{"compound": "o-HfO₂", "space_group": "Pca2₁", "system": "Mg substitutional on Hf paired with a Mg substitutional on Hf (MgHf–MgHf)", "method": "DFT-HSE06", "remark": "the host may rearrange around Mg_Hf–Mg_Hf(0); the host may rearrange around Mg_Hf(+1)", "pairing energy (positive means attraction) for Fermi level at the host's own trapped hole's level [eV]": 0.57}
{"compound": "monoclinic ZrO2", "space_group": "P21/c", "system": "La on Zr's site next to N on O's site", "method": "DFT-r2SCAN", "remark": "the host may rearrange around La_Zr–N_O(+4)", "pairing energy (positive means attraction) for La(Zr) (q = -1) + N(O) (q = +5) → (La(Zr)–N(O)) (q = +4) [eV]": 1.42}